Computed values

r²SCAN predicts that the (0001) Te2 Ti1 Tl1 surface (space group P-3m1) has a work function of 3.10 eV.

diffusion Monte Carlo on cohesion (with LDA's fixed nodes) predicts that Ga1 H3 Rb1 (space group P2_1/c) has a DMC cohesive energy of 2.40 eV/atom.

r²SCAN gives the (0001) surface of AgAu2Al6 (space group P-3m1) a work function of 4.13 eV.

r²SCAN predicts that Lu1 Ni1 Si1 (space group P6_3/mmc) has a magnetization M of 0.00 Bohr magnetons per atom.

vdW-DF-cx gives S6 Sc2 Ta1 (space group R-3) a calculated bandgap of 0.00 eV.

r²SCAN gives C3 S1 Zr4 (space group P6_3/mmc) a bulk modulus B of 195 GPa.

r2SCAN+rVV10 gives B2 NaF a ρ_calc of 3.25 g/cc and a cohesive energy E_c of 3.86 eV/atom. Experimentally, NaF (Fm-3m) has a cohesive energy of 182 kcal/mol. Experimentally, NaF (cubic, Fm-3m) has a density of 2.79 g/cm³ (single crystal, 298 K).

r²SCAN predicts that Hf2 N2 Po1 (space group P2_1/m) has a bulk modulus B of 104 GPa.

r²SCAN gives the (10-10) Mo1 Ta1 Ti1 surface (space group P3m1) a surface energy of 2.71 J m⁻².

r²SCAN gives ordered Ge0.125Si0.875 (space group R-3m) a calculated bandgap of 0.73 eV.

r²SCAN predicts that Fe1 Ga1 Pt2 (space group I4/mmm) has a calculated bandgap of 0.00 eV.

r²SCAN gives the (1 1 0) B6 Ge1 Ni20 Sn2 surface (space group Fm-3m) (no spin) a work function of 4.93 eV.

r²SCAN gives Ge6 N1 Sc10 (space group P-31m) a magnetization M of 0.00 Bohr magnetons per atom.

HSE06 gives PdPtS4 (space group P21/c) a calculated bandgap of 1.19 eV.

r²SCAN predicts that As7 Te2 Zn12 (space group C2/m) has a modulus of elasticity in shear of 27 GPa and a Young's modulus E of 71 GPa.

r2SCAN+rVV10 predicts that the (11-20) Cl1 Ga1 S1 surface (space group P3m1) has a surface energy of 0.48 J m⁻².